1. Si, Mn$_{\mathrm{Si}}$ center, charge -2, spin 5/2, about Td symmetry, nucleus: Si with 4 Si at 2.33 to 2.36 Å, 3.87 Å from the atom with the most spin, mean of 12 alike: r²SCAN on HSE06 geometries (remark: rough, as it's sensitive to the k-mesh; the isotropic part lacks core polarization) isotropic hyperfine interaction with the ²⁹Si nucleus -5.38 MHz, anisotropic ²⁹Si hyperfine constant b (A∥ = a + 2b) -0.42 MHz
2. 4H-SiC, O$_{\mathrm{i}}$-O$_{\mathrm{i}}$ complex, 4H polytype, charge -1, spin 1/2, about C1 symmetry, nucleus: Si with 4 C at 1.86 to 1.90 Å, 1.86 Å from the atom with the most spin: r²SCAN on HSE06 geometries (remark: this charge is never the stable one; the isotropic part lacks core polarization) isotropic hyperfine interaction with the ²⁹Si nucleus 16.0 MHz, anisotropic ²⁹Si hyperfine constant b (A∥ = a + 2b) -1.80 MHz
3. β-Si$_3$N$_4$ [P6$_3$/m, hexagonal], V$_{\mathrm{N}}$ center, charge -2, spin 1/2, on the N site with 3 Si at a mean 1.74 Å, about Cs symmetry, nucleus: Si with 3 N at 1.83 to 1.91 Å and 2 Si at 2.47 Å, with the most spin: r²SCAN on HSE06 geometries (remark: the isotropic part lacks core polarization) isotropic hyperfine interaction with the ²⁹Si nucleus -539 MHz, anisotropic ²⁹Si hyperfine constant b (A∥ = a + 2b) -17.6 MHz
4. α-quartz SiO$_2$ [P3$_2$21, trigonal], V$_{\mathrm{Si}}$-C$_{\mathrm{Si}}$ complex, charge -3, spin 1/2, about C1 symmetry, nucleus: Si with 4 O at 1.60 to 1.64 Å, 1.6 Å from the atom with the most spin: PBEsol on HSE06 geometries (remark: HSE06, which gave the structure, may spread the hole too far; the isotropic part lacks core polarization) isotropic hyperfine interaction with the ²⁹Si nucleus 27.6 MHz, anisotropic ²⁹Si hyperfine constant b (A∥ = a + 2b) -2.40 MHz
5. zincblende Si$_{0.5}$Ge$_{0.5}$, F$_{\mathrm{i}}$-V$_{\mathrm{Ge}}$ complex, an ordered alloy, charge -2, spin 1/2, about Cs symmetry, nucleus: Si with 4 Ge at 2.40 Å, 6.13 Å from the atom with the most spin, mean of 2 alike: DD-PBE0 on HSE06 geometries (remark: the isotropic part lacks core polarization) isotropic hyperfine interaction with the ²⁹Si nucleus -12.0 MHz, anisotropic ²⁹Si hyperfine constant b (A∥ = a + 2b) -1.19 MHz
6. orthorhombic Si$_2$N$_2$O [Cmc2$_1$, orthorhombic], V$_{\mathrm{O}}$-C$_{\mathrm{N}}$ complex, charge 0, spin 1/2, about C1 symmetry, nucleus: Si with 1 O at 1.63 Å and 3 N at 1.71 to 1.73 Å, 4.43 Å from the atom with the most spin: PBEsol on HSE06 geometries (remark: the isotropic part lacks core polarization) isotropic hyperfine interaction with the ²⁹Si nucleus -7.30 MHz, anisotropic ²⁹Si hyperfine constant b (A∥ = a + 2b) -0.70 MHz